Calculated properties

Au2AgIn [I4/mmm] by GGA-PBEsol => calculated band gap 0.00 eV
LaCo12 [I4/mmm] by HSE => calculated band gap 0.00 eV